First-principles data

4H-SiC in P63mc, interstitial K by DFT (r2SCAN) (remark: this charge state isn't settled) => nearest-neighbour K–C distance, charge state -1 2.13 Å